PET-OMat-S (machine-learned potential) predicts that a neutral Ga_P center (next to 2 Ga and 2 In) in triclinic In₄GaP₂As₃ (P1, triclinic) (30-atom simulation cell, with respect to the elemental phases) has an E_f of 1.6 eV. rev-vdW-DF2 predicts that a neutral Rh_Ta center in tetragonal TaRu₂Rh (P4/mmm, tetragonal) (32-atom simulation cell, with respect to the elemental phases) (remark: doubtful: it includes the strain energy of another functional's geometry) has an E_f of 1.9 eV. DFT (LDA) predicts that a neutral v_Se center (site 2 of 3) in monoclinic PdNb₂Se₆ (C2/m, monoclinic) (27-atom simulation cell, with respect to the elemental phases) (remark: doubtful: it includes the strain energy of another functional's geometry) has an E_f of 2.4 eV. r²SCAN+D3(BJ) predicts that a neutral Zn vacancy (site 3 of 7) in MgZn7S7Te (P1) (32-atom cell, from the pure elements) (remark: doubtful: it includes the strain energy of another functional's geometry) has an E_f of 2.7 eV. LAK predicts that a neutral v_Ca center in rhombohedral Ca₂Pd₃Au (R-3m, rhombohedral) (24-atom simulation cell, with respect to the elemental phases) (remark: doubtful: it includes the strain energy of another functional's geometry) has an E_f of 1.1 eV. DFT-r2SCAN predicts that a neutral Zn_Cu center (site 1 of 4) in tetragonal Cu₉ZnGa₂ (P4/mmm, tetragonal) (48-atom simulation cell, with respect to the elemental phases) has an E_f of 0.0 eV. optB88-vdW predicts that a neutral Snᵢ center in monoclinic Hf₂SnSe₅Te (Cm, monoclinic) (27-atom simulation cell, with respect to the elemental phases) (remark: doubtful: it includes the strain energy of another functional's geometry) has an E_f of -0.1 eV. DFT-PBEsol gives a neutral B interstitial in Fe3Co5 (R-3m) (32-atom cell, Fe-rich) an E_f of 1.0 eV. DFT-r2SCAN predicts that a neutral v_In center in rhombohedral Ti₃InS₆ (R-3, rhombohedral) (40-atom simulation cell, with respect to the elemental phases) has an E_f of 0.4 eV. DFT-r2SCAN predicts that a neutral Fe vacancy (site 2 of 4) in MnFe15 (Pm-3m) (32-atom cell, Fe-rich) has an E_f of 1.7 eV. DFT-r2SCAN predicts that a neutral V-on-Te antisite (next to 3 Mn) in a sheet of VMn3Te8 (36-atom cell, from the pure elements) has an E_f of 2.2 eV. DFT-PBEsol predicts that a neutral Se-on-Te antisite (site 1 of 4) in Cd6SSeTe4 (P3m1) (36-atom cell, from the pure elements) has an E_f of -0.4 eV. DFT-HSE06 predicts that a neutral v_Pt center (site 1 of 5) in tetragonal WPt₁₄Pd (P4/mmm, tetragonal) (32-atom simulation cell, with respect to the elemental phases) (remark: doubtful: it includes the strain energy of another functional's geometry) has an E_f of 1.0 eV. DFT-PBEsol gives a neutral v_Zr center in tetragonal ScZr₂Al (P4/mmm, tetragonal) (32-atom simulation cell, with respect to the elemental phases) an E_f of 2.1 eV. SevenNet-0 (machine-learned potential) predicts that a neutral Pb-on-Se antisite (next to 3 Pb) in a sheet of PbSnSe2 (36-atom cell, from the pure elements) (remark: doubtful: it includes the strain energy of another functional's geometry) has an E_f of 2.2 eV. MS0 gives a neutral v_S center (site 2 of 3) in trigonal HfZrS₃Te (P-3m1, trigonal) (36-atom simulation cell, with respect to the elemental phases) (remark: doubtful: it includes the strain energy of another functional's geometry) an E_f of 3.8 eV. r²SCAN+D3(BJ) predicts that a neutral v_S center (3-fold site) in trigonal Bi₄As₂S₃ (P-3m1, trigonal) (36-atom simulation cell, with respect to the elemental phases) has an E_f of 1.8 eV. TM gives a neutral v_Zn center (site 2 of 3) in monoclinic MgZn₃S₃Te (Pm, monoclinic) (32-atom simulation cell, with respect to the elemental phases) (remark: doubtful: it includes the strain energy of another functional's geometry) an E_f of 2.8 eV. N12 predicts that a neutral v_Ir center in hexagonal Ta₂IrGa₃ (P6₃/mmc, hexagonal) (36-atom simulation cell, with respect to the elemental phases) (remark: doubtful: it includes the strain energy of another functional's geometry) has an E_f of 2.2 eV. DFT-PBEsol gives a neutral La_Ni center (site 2 of 3) in tetragonal La₂Ni₄GeSi₃ (P-4m2, tetragonal) (30-atom simulation cell, with respect to the elemental phases) an E_f of 2.9 eV. DFT-PBEsol gives a neutral Sn vacancy in Sr2SnSb2 (P4/mbm) (30-atom cell, from the pure elements) (remark: doubtful) an E_f of 0.3 eV. PET-OMat-S (machine-learned potential) gives a neutral v_Cs center (next to 1 Br, 3 Cl and 2 H) in monoclinic Cs₄HCl₂Br (P2/m, monoclinic) (32-atom simulation cell, with respect to the elemental phases) an E_f of 2.2 eV. revTPSS gives a neutral Arᵢ center in trigonal InGa₃Al₂N₆ (P3m1, trigonal) (36-atom simulation cell, with respect to the elemental phases) (remark: doubtful: it includes the strain energy of another functional's geometry) an E_f of 6.9 eV. DFT-HSE06 predicts that a neutral V vacancy (site 3 of 5) in V12CuGe3 (Pmmm) (32-atom cell, from the pure elements) (remark: doubtful: it includes the strain energy of another functional's geometry) has an E_f of 2.2 eV. DFT-PBEsol gives a neutral v_Br center in trigonal BaCa₂Br₆ (P-31m, trigonal) (27-atom simulation cell, with respect to the elemental phases) an E_f of 4.2 eV. DFT-r2SCAN gives a neutral P vacancy (next to 2 B) in AlB2P2As (Cmc21) (72-atom cell, from the pure elements) an E_f of 2.8 eV. vdW-DF gives a neutral Ni vacancy in MgScNi4 (F-43m) (24-atom cell, from the pure elements) (remark: doubtful: it includes the strain energy of another functional's geometry) an E_f of 1.6 eV. optB88-vdW predicts that a neutral Mo-on-W antisite in NbW2MoS8 (Imm2) (24-atom cell, from the pure elements) (remark: doubtful: it includes the strain energy of another functional's geometry) has an E_f of -0.1 eV. DFT-PBEsol predicts that a neutral Geᵢ center in triclinic Hf₃Ge (P1, triclinic) (Ge-rich environment, 32 atoms per supercell) has an E_f of 1.0 eV. DFT-r2SCAN gives a neutral Hf_Ga center in hexagonal Hf₆ZnGa₂ (P-62m, hexagonal) (27-atom simulation cell, with respect to the elemental phases) an E_f of 1.6 eV. DFT-r2SCAN predicts that a neutral v_Au center in tetragonal Ba₂SrAu (P4/mmm, tetragonal) (32-atom simulation cell, with respect to the elemental phases) (remark: doubtful) has an E_f of 1.7 eV. MACE-MPA-0 (machine-learned potential) predicts that a neutral v_S center (site 5 of 5) in monoclinic Mo₃ReS₅Se₃ (Cm, monoclinic) (24-atom simulation cell, with respect to the elemental phases) (remark: doubtful: it includes the strain energy of another functional's geometry) has an E_f of 2.6 eV.